| compound | space group | case | method | remark | result | measured |
|---|---|---|---|---|---|---|
| monoclinic aluminum niobate | - | Rh substituting for Nb (Rh_Nb), 1 in every 6 substituted | r²SCAN+D3(BJ)-ATM | - | net spin moment of the cell 2 μB; largest spin moment on one atom 0.830 μB | - |
| MoWCoNi₂Si₄ | Cm | - | PET-OMat-S (machine-learned potential) | - | bulk modulus 175 GPa | - |
| HfPtSe₃Te | C2/m | atomically thin sheet, 1-layer | r²SCAN+D3(BJ) | - | density of states within about 0.2 eV of the Fermi level 0.183 states/eV per atom | - |
| CrMoCN | P3m1 | (11-20)-oriented surface, 7.0 Å thick film | DFT-r2SCAN | - | density of states within about 0.2 eV of the Fermi level 0.585 states/eV per atom | - |
| Ti2WMoC3 | P1 | Ta substituting for Mo, 1 in 4 | DFT-PBEsol | - | substitution energy -0.6 eV | - |
| ScAg₂InO₄ | P-3m1 | - | HSE12s | - | calculated smallest direct gap 3.457 eV | - |
| Bi₃Sb₃S₄Te₅ | P1 | atomically thin sheet, 2 layers thick | r²SCAN+D3(BJ) | doubtful | hole mass (harmonic mean over directions) 0.787 m_e | - |
| TiMo₂NbC₄ | C2/m | (0 1 0)-oriented surface, 6.1 Å thick film | DFT-r2SCAN | - | work function 4.0 eV | - |
| LaAlSiO5 | C2/c | - | DFT-PBEsol | - | calculated band gap 4.9 eV | - |
| Fe₃Ni₄Ga | I4/mmm | (1 0 0)-oriented surface, 5.3 Å thick film | DFT-r2SCAN | - | net magnetic moment 1.4 μB/atom | - |
| Hf₂NbWC₄ | C2/m | - | MACE-MPA-0 (machine-learned potential) | - | shear modulus (Hill average) 195.5 GPa; Young's modulus (Hill average) 489.2 GPa; Poisson's ratio (Hill average) 0.251; longitudinal speed of sound in a polycrystal 6.928 km/s; transverse speed of sound in a polycrystal 3.995 km/s; elastic Debye temperature 584.2 K | - |
| MgLaAgSi2 | I-4m2 | (100) surface, 8.5 Å film | TM | doubtful: it includes the strain energy of another functional's geometry | surface energy 1.4 J/m2 | - |
| Hf₃PdNiAuAl₃ | P3 | neutral Pd on the Hf site (Pd_Hf), 27-atom simulation cell | AM05 | - | density of states within about 0.4 eV of the Fermi level 0.574 states/eV per atom | - |
| FePt2Ga | I4/mmm | neutral Ga-on-Fe antisite, 32-atom cell, from the pure elements | PET-OMat-S (machine-learned potential) | - | formation energy -0.4 eV | - |
| BeZnGe₂As₄ | I-4 | - | DFT-HSE06 | - | formation energy -0.2 eV/atom | - |
| HfTiSe₂Te₂ | P3m1 | - | vdW-DF-cx | - | density of states within about 0.4 eV of the Fermi level 0.414 states/eV per atom | - |
| Cs₂BaSn₂Te₄ | C2/m | neutral Sn vacancy (V_Sn), 27-atom simulation cell | DFT-PBEsol | doubtful | net spin moment of the cell 0.498 μB; largest spin moment on one atom 0.175 μB | - |
| BaRh2SnAs | I4mm | Zn substituting for As, 1 in 5 | DFT-r2SCAN | - | lattice constant a 4.234 Å; lattice constant c 12.90 Å; mean distance from the doped site to its 4 nearest neighbours 2.515 Å; change in volume per atom -1.321 % | - |
| BiTe₂ | C2/m | atomically thin sheet, 2 layers thick | rVV10 | doubtful | hole mass (harmonic mean over directions) 0.182 m_e | - |
| Pb₁₂S₁₀TeSe | C2/m | - | r²SCAN+rVV10 | doubtful: it includes the strain energy of another functional's geometry | formation energy -0.7 eV/atom | - |
| rhombohedral bismuth triiodide | - | - | PBEsol+D3 | doubtful: it includes the strain energy of another functional's geometry | formation energy -0.8 eV/atom | formation enthalpy -0.39 eV/atom (AsI3 type, 298 K) |
| KNaCu₂Te₂ | P-3m1 | (11-20)-oriented surface, 11.0 Å thick film | DFT-r2SCAN | - | mean distance to the nearest neighbour 2.728 Å; distance between the film's outermost nuclei 9.272 Å; shortest distance between two atoms 2.427 Å | - |
| alpha-tin | Fd-3m | substitutional Zn atom (Zn_Sn), 1 in every 32 substituted | BEEF-vdW | doubtful | density of states within about 0.4 eV of the Fermi level 0.286 states/eV per atom | - |
| Sc₈Te | P-62m | - | DFT-PBEsol | - | volume 23 Å³/atom | - |
| CdHg₅Te₆ | P31m | - | DFT-r2SCAN | - | volume 36 Å³/atom | - |
| YB6 | Pm-3m | Sb substituting for Y, 1 in 8 | DFT (LDA) | - | density of states within about 0.4 eV of the Fermi level 0.197 states/eV per atom | - |
| Au4Cu5Zn | C2/m | (110) surface, 11.2 Å film | r²SCAN+SOC | - | work function 4.8 eV | - |
| YScSe₂ | P4/mmm | Cl substituting for Se (Cl_Se) (next to 2 Sc and 4 Y), 1 in every 16 substituted | SOGGA | - | density of states within about 0.4 eV of the Fermi level 0.594 states/eV per atom | - |
| Mg₂Sc₂Pt₃ | R-3m | (10-11)-oriented surface, 11.6 Å thick film | HISS | doubtful: it includes the strain energy of another functional's geometry | surface energy 1.5 J/m2 | - |
| LaRu₂Ge₂ | I4/mmm | - | PBEsol+DMFT | - | largest lasting moment of a d shell in the paramagnet 0.053 μB; largest instantaneous moment of a d shell 1.468 μB; mass enhancement of the quasiparticles 1.093 | - |
| In₄AlP₂As₃ | Cm | (0 1 0)-oriented surface, 8.4 Å thick film | DFT-PBEsol | - | surface energy 0.6 J/m2 | - |
| Sc₄SbS₃ | P6₃/mmc | neutral Sb on the Sc site (Sb_Sc) (next to 3 S and 3 Sb), 48-atom simulation cell | DFT-HSE06 | - | density of states within about 0.4 eV of the Fermi level 0.371 states/eV per atom | - |